DFT results

Crystal, Space group, System, Method, Remark, Heat of formation [eV/atom]
NbWSSe3, "Pmm2, no. 25", -, DFT (LDA), doubtful: it includes the strain energy of another functional's geometry, -0.84
MgCdHg4Se6, "C2, no. 5", superlattice period 1 + 1, MACE-MPA-0 (machine-learned potential), doubtful: it relaxed to a cell whose proportions differ from the given one's by over 8%, -0.40
MnCdPI, "P3m1, no. 156", -, DFT (LDA), doubtful: it includes the strain energy of another functional's geometry, 0.03
SnGeSe2, "Cmc2_1, no. 36", -, DFT-PBEsol, -, -0.32
TiNbRu2Al4, "P-4m2, no. 115", -, LAK, doubtful: it includes the strain energy of another functional's geometry, -0.53
PbTl2GeTe2, -, isolated sheet, optB88-vdW, -, 0.10
H2Cd2O2BrCl, "P3m1, no. 156", superlattice period 1 + 1, DFT-r2SCAN, doubtful: it includes the strain energy of another functional's geometry, -1.22
Cd2Zn2S3Te, "Pmm2, no. 25", -, DFT-PBE, -, -0.60